CsMg2Zn2P3 [P-4m2, No. 115] by r²SCAN -> valence-band separation Ev1 − Ev2 0.00 eV
Bi2TeSeBr2 [P3m1] by r2SCAN+rVV10 -> valence-band separation Ev1 − Ev2 0.32 eV
KNaOsO4 [I-4, No. 82] by r²SCAN -> valence-band separation Ev1 − Ev2 1.91 eV
CuZnGaSe3 [Cm] by r²SCAN -> valence-band separation Ev1 − Ev2 0.26 eV
NaTlIn2I4 [P2/m] by r2SCAN+rVV10 -> valence-band separation Ev1 − Ev2 1.55 eV
BaCd2As2S6 [Cmce, No. 64] by r2SCAN+rVV10 -> valence-band separation Ev1 − Ev2 0.00 eV
LaYSe3 [Pnma, No. 62] by r2SCAN+rVV10 -> valence-band separation Ev1 − Ev2 0.00 eV
LiPr4CuO8 [Cmmm, No. 65] by r²SCAN -> valence-band separation Ev1 − Ev2 0.62 eV
C16H13NO7Zn [P-1] by r2SCAN+rVV10 -> valence-band separation Ev1 − Ev2 0.28 eV
Rb2SmTbO4 [P2/m, No. 10] by r²SCAN -> valence-band separation Ev1 − Ev2 0.00 eV
SrMg2MoN4 [Pmn21, No. 31] by r²SCAN -> valence-band separation Ev1 − Ev2 0.00 eV
KNiPaS3 [Cmcm, No. 63] by r²SCAN -> valence-band separation Ev1 − Ev2 0.00 eV
trirutile-type magnesium ditantalate by r²SCAN -> valence-band separation Ev1 − Ev2 0.26 eV
Cu2ZnSiSe2S2 [C2] by r²SCAN -> valence-band separation Ev1 − Ev2 0.00 eV
CsTlAsH [P3m1, No. 156] by r2SCAN+rVV10 -> valence-band separation Ev1 − Ev2 1.48 eV
TlInICl [R3m, No. 160] by r2SCAN+rVV10 -> valence-band separation Ev1 − Ev2 1.61 eV
NaNb6O15F [Amm2, No. 38] by r²SCAN -> valence-band separation Ev1 − Ev2 0.04 eV
CaAl2Si2O8 (CAS2) [P-3c1, No. 165] by r²SCAN -> valence-band separation Ev1 − Ev2 0.00 eV
K2Ag2GeBr6 [C2/m, No. 12] by r2SCAN+rVV10 -> valence-band separation Ev1 − Ev2 0.56 eV
RbLiHfF6 [P-31c] by r²SCAN -> valence-band separation Ev1 − Ev2 0.00 eV
Li2ScSbSe4 [P2/m] by r²SCAN -> valence-band separation Ev1 − Ev2 1.43 eV
RbKGa3 [I4/mmm, No. 139] by r²SCAN -> valence-band separation Ev1 − Ev2 0.50 eV
kesterite Ag2ZnGeS4 [I-4] by r²SCAN -> valence-band separation Ev1 − Ev2 0.16 eV
Dy4B4O11F2 [C2/c, No. 15] by r²SCAN -> valence-band separation Ev1 − Ev2 0.00 eV
Cs2Zr(AsO4)2 [P-3, No. 147] by r²SCAN -> valence-band separation Ev1 − Ev2 0.00 eV
BiInO3 (bismuth indate) [C2/c, No. 15] by r²SCAN -> valence-band separation Ev1 − Ev2 0.00 eV
KPbBiBr6 [P-31c, No. 163] by r2SCAN+rVV10 -> valence-band separation Ev1 − Ev2 0.00 eV
Na2MgHfS4 [P2/m] by r²SCAN -> valence-band separation Ev1 − Ev2 0.01 eV
tunisite (NaCa2Al4(CO3)4(OH)8Cl) by r2SCAN+rVV10 -> valence-band separation Ev1 − Ev2 0.00 eV
NaMgBr2Cl [Cmcm] by r²SCAN -> valence-band separation Ev1 − Ev2 0.11 eV
Na3Sc2(BO3)3 [R-3c, No. 167] by r²SCAN -> valence-band separation Ev1 − Ev2 0.16 eV
Ag2CuAsS4 [I-4] by r²SCAN -> valence-band separation Ev1 − Ev2 0.00 eV